Ba$_3$Ca$_2$Sb$_4$ (No. 12) by HSE06 → calculated band gap 0.15 eV
Na$_2$NiRhF$_8$ (No. 65) by HSE06 → calculated band gap 1.48 eV